Computed values

LAK with a full core hole on r2SCAN geometries run on amorphous indium-zinc oxide (2:1 In:Zn), O atom (neighbours In at 2.13 Å (which has 5 O), In at 2.22 Å (5 O), In at 2.25 Å (5 O), In at 2.31 Å (6 O); 2.76 Å from the defect) at an O vacancy (charge +2; the missing O was bonded to 3 In; nearest metals In at 2.2 Å, In at 2.2 Å, In at 2.8 Å, In at 3.3 Å and In at 3.6 Å) (remark: such values missed their lab check; a learned potential made the glass; includes a lasting rearrangement of the glass) finished: O K-edge XANES onset shift (same atom, with defect minus without) = -0.49 eV, shift of the intensity-weighted mean energy of the O K-edge absorption vs. the same atom with the defect absent = 0.03 eV
r2SCAN with a full core hole run on low-density a-InGaZnO4 (ρ = 5.53 g/cm³), O atom (neighbours Ga at 1.83 Å (which has 4 O), Zn at 1.91 Å (4 O), Zn at 1.97 Å (4 O); 2.53 Å from the defect) at an O vacancy (charge 0; the missing O was bonded to 2 In and 2 Zn; nearest metals In at 1.6 Å, In at 1.9 Å, Zn at 2.4 Å, Zn at 3.1 Å and Ga at 3.6 Å) (remark: such values missed their lab check; a learned potential made the glass) finished: O K-edge XANES onset shift (same atom, with defect minus without) = -0.42 eV, shift of the intensity-weighted mean energy of the O K-edge absorption vs. the same atom with the defect absent = -0.26 eV
r2SCAN with half a core hole run on amorphous In-Ga-Zn oxide (In:Ga:Zn = 10:1:1), O atom (neighbours Ga at 1.84 Å (which has 4 O), In at 2.02 Å (6 O), In at 2.10 Å (6 O); 2.98 Å from the defect) at an O vacancy (charge 0; the missing O was bonded to 2 Ga and 1 Zn; nearest metals Ga at 1.5 Å, Ga at 1.7 Å, Zn at 2.1 Å, Ga at 3.2 Å and In at 3.5 Å) (remark: such values missed their lab check; a learned potential made the glass; it may ionize in a larger cell) finished: O K-edge XANES onset shift (same atom, with defect minus without) = -0.59 eV, shift of the intensity-weighted mean energy of the O K-edge absorption vs. the same atom with the defect absent = 0.32 eV
LAK with a full core hole on r2SCAN geometries run on amorphous indium-gallium oxide (1:5 In:Ga), O atom (of a hydroxyl; neighbours Ga at 1.87 Å (which has 5 O), In at 2.19 Å (6 O); H at 1.040 Å; 1.04 Å from the defect) at interstitial H (charge +1; as a hydroxyl; nearest metals Ga at 2.3 Å, Ga at 2.5 Å, In at 2.5 Å, Ga at 2.6 Å and Ga at 3.0 Å) (remark: such values missed their lab check; a learned potential made the glass) finished: O K-edge XANES onset shift (same atom, with defect minus without) = 0.61 eV, shift of the intensity-weighted mean energy of the O K-edge absorption vs. the same atom with the defect absent = 1.18 eV
r2SCAN with a full core hole run on a-InGaZnO (In:Ga:Zn = 4:2:3), O atom (neighbours In at 2.10 Å (which has 5 O), In at 2.15 Å (5 O), In at 2.21 Å (5 O), In at 2.52 Å (6 O); 2.56 Å from the defect) at an O vacancy (charge 0; the missing O was bonded to 3 In; nearest metals In at 1.5 Å, In at 2.1 Å, In at 2.5 Å, Zn at 2.8 Å and Zn at 3.3 Å) (remark: such values missed their lab check; a learned potential made the glass) finished: O K-edge XANES onset shift (same atom, with defect minus without) = -0.56 eV, shift of the intensity-weighted mean energy of the O K-edge absorption vs. the same atom with the defect absent = 0.02 eV
LAK with a full core hole on r2SCAN geometries run on amorphous In-Ga-Zn oxide (In:Ga:Zn = 2:1:3), O atom (neighbours Zn at 1.85 Å (which has 3 O), Zn at 1.93 Å (4 O), In at 2.07 Å (5 O); 3.37 Å from the defect) at an O vacancy (charge +2; the missing O was bonded to 1 Ga and 3 Zn; nearest metals Zn at 2.3 Å, Zn at 2.4 Å, Zn at 2.6 Å, Ga at 3.0 Å and Zn at 3.4 Å) (remark: such values missed their lab check; a learned potential made the glass) finished: O K-edge XANES onset shift (same atom, with defect minus without) = 0.04 eV, shift of the intensity-weighted mean energy of the O K-edge absorption vs. the same atom with the defect absent = 0.04 eV
LAK with a full core hole on r2SCAN geometries run on a-InGaZnO (In:Ga:Zn = 1:3:2), O atom (neighbours Ga at 1.85 Å (which has 4 O), Zn at 1.93 Å (4 O), In at 2.12 Å (4 O); 2.63 Å from the defect) at an O vacancy (charge +2; the missing O was bonded to 2 Ga; nearest metals Ga at 1.6 Å, Ga at 2.7 Å, Zn at 2.8 Å, Ga at 3.1 Å and In at 3.5 Å) (remark: such values missed their lab check; a learned potential made the glass; includes a lasting rearrangement of the glass) finished: O K-edge XANES onset shift (same atom, with defect minus without) = -0.10 eV, shift of the intensity-weighted mean energy of the O K-edge absorption vs. the same atom with the defect absent = -0.16 eV
r2SCAN with a full core hole run on a-InGaZnO (In:Ga:Zn = 4:1:1), O atom (of a hydroxyl; neighbours In at 2.09 Å (which has 6 O), In at 2.19 Å (5 O); H at 0.976 Å; 0.98 Å from the defect) at interstitial H (charge +1; as a hydroxyl; nearest metals Zn at 2.5 Å, In at 2.6 Å, In at 2.6 Å, In at 3.3 Å and Zn at 3.4 Å) (remark: such values missed their lab check; a learned potential made the glass) finished: O K-edge XANES onset shift (same atom, with defect minus without) = 1.86 eV, shift of the intensity-weighted mean energy of the O K-edge absorption vs. the same atom with the defect absent = 0.84 eV
LAK with a full core hole on r2SCAN geometries run on a-InGaZnO (In:Ga:Zn = 2:1:1), O atom (of a hydroxyl; neighbours In at 2.12 Å (which has 6 O), In at 2.12 Å (6 O); H at 0.966 Å; 0.97 Å from the defect) at interstitial H (charge +1; as a hydroxyl; nearest metals In at 2.5 Å, In at 2.5 Å, Ga at 2.5 Å, Ga at 2.5 Å and In at 2.9 Å) (remark: such values missed their lab check; a learned potential made the glass) finished: O K-edge XANES onset shift (same atom, with defect minus without) = 1.85 eV, shift of the intensity-weighted mean energy of the O K-edge absorption vs. the same atom with the defect absent = 0.57 eV
r2SCAN with half a core hole run on In2O3 (amorphous), O atom (neighbours In at 2.08 Å (which has 5 O), In at 2.16 Å (5 O), In at 2.23 Å (5 O), In at 2.24 Å (4 O); 2.61 Å from the defect) at an O vacancy (charge 0; the missing O was bonded to 4 In; nearest metals In at 1.7 Å, In at 2.0 Å, In at 2.3 Å, In at 2.7 Å and In at 3.4 Å) (remark: such values missed their lab check; a learned potential made the glass) finished: O K-edge XANES onset shift (same atom, with defect minus without) = -0.17 eV, shift of the intensity-weighted mean energy of the O K-edge absorption vs. the same atom with the defect absent = 0.05 eV
LAK with a full core hole on r2SCAN geometries run on amorphous gallium-zinc oxide (1:2 Ga:Zn), O atom (neighbours Ga at 1.88 Å (which has 5 O), Zn at 1.97 Å (4 O), Zn at 1.98 Å (3 O), Zn at 1.98 Å (3 O); 2.61 Å from the defect) at an O vacancy (charge 0; the missing O was bonded to 1 Ga and 2 Zn; nearest metals Ga at 1.5 Å, Zn at 1.5 Å, Zn at 2.1 Å, Ga at 3.2 Å and Zn at 3.4 Å) (remark: such values missed their lab check; a learned potential made the glass) finished: O K-edge XANES onset shift (same atom, with defect minus without) = -0.67 eV, shift of the intensity-weighted mean energy of the O K-edge absorption vs. the same atom with the defect absent = 0.09 eV
r2SCAN with half a core hole run on a-InGaZnO (In:Ga:Zn = 3:1:2), O atom (neighbours Zn at 1.98 Å (which has 4 O), Zn at 2.04 Å (4 O), In at 2.18 Å (5 O), In at 2.26 Å (5 O); 2.41 Å from the defect) at an O vacancy (charge +2; the missing O was bonded to 2 In and 1 Zn; nearest metals Zn at 2.2 Å, In at 2.6 Å, In at 2.6 Å, Zn at 2.9 Å and In at 3.1 Å) (remark: such values missed their lab check; a learned potential made the glass) finished: O K-edge XANES onset shift (same atom, with defect minus without) = 0.16 eV, shift of the intensity-weighted mean energy of the O K-edge absorption vs. the same atom with the defect absent = -0.12 eV
r2SCAN with half a core hole run on amorphous indium-gallium oxide (2:1 In:Ga), O atom (neighbours Ga at 1.93 Å (which has 5 O), In at 2.13 Å (5 O), In at 2.14 Å (5 O); 2.8 Å from the defect) at an O vacancy (charge 0; the missing O was bonded to 2 In and 1 Ga; nearest metals Ga at 1.7 Å, In at 1.9 Å, In at 2.4 Å, In at 3.0 Å and Ga at 3.1 Å) (remark: such values missed their lab check; a learned potential made the glass) finished: O K-edge XANES onset shift (same atom, with defect minus without) = -0.40 eV, shift of the intensity-weighted mean energy of the O K-edge absorption vs. the same atom with the defect absent = -0.02 eV
r2SCAN with half a core hole run on amorphous In-Ga-Zn oxide (In:Ga:Zn = 1:2:1), O atom (of a hydroxyl; neighbours Ga at 1.87 Å (which has 4 O), Zn at 2.02 Å (4 O); H at 0.970 Å; 0.97 Å from the defect) at interstitial H (charge +1; as a hydroxyl; nearest metals Ga at 2.5 Å, Zn at 2.5 Å, Zn at 2.6 Å, In at 2.8 Å and Ga at 3.0 Å) (remark: such values missed their lab check; a learned potential made the glass) finished: O K-edge XANES onset shift (same atom, with defect minus without) = 2.68 eV, shift of the intensity-weighted mean energy of the O K-edge absorption vs. the same atom with the defect absent = 1.34 eV
r2SCAN with a full core hole run on a-InGaZnO (In:Ga:Zn = 2:3:1), O atom (of a hydroxyl; neighbours Ga at 1.87 Å (which has 4 O), Ga at 2.26 Å (5 O), In at 2.32 Å (6 O); H at 0.993 Å; 0.99 Å from the defect) at interstitial H (charge +1; as a hydroxyl; nearest metals Zn at 2.3 Å, Zn at 2.4 Å, Ga at 2.4 Å, Ga at 2.5 Å and In at 3.0 Å) (remark: such values missed their lab check; a learned potential made the glass) finished: O K-edge XANES onset shift (same atom, with defect minus without) = 1.78 eV, shift of the intensity-weighted mean energy of the O K-edge absorption vs. the same atom with the defect absent = 1.10 eV
r2SCAN with half a core hole run on a-InGaZnO (In:Ga:Zn = 5:1:3), O atom (of those within 4 Å) whose 1s level changes most at an O vacancy (charge +2) (remark: such values missed their lab check; a learned potential made the glass; some sites aren't minima in HSE06; some sites include a lasting rearrangement of the glass) finished: O K-edge onset shift relative to the same atom without the defect, averaged over 27 sites = -0.25 eV, O K-edge XANES onset shift vs. the same atom without the defect (min of 27 sites) = -0.98 eV, O K-edge absorption onset shift relative to the same atom without the defect, maximum over 27 sites = 0.54 eV, spread (1 s.d.) of the X-ray absorption onset shift at the oxygen K edge among 27 sites = 0.40 eV, O K-edge XANES onset energy shift with respect to the same atom in the defect-free host, averaged over the 6 sites where the absorber is bonded to 2 In and 2 Zn = -0.37 eV, O K-edge XANES onset energy shift with respect to the same atom in the defect-free host, averaged over the 5 sites where the absorber is bonded to 3 In and 1 Zn = -0.06 eV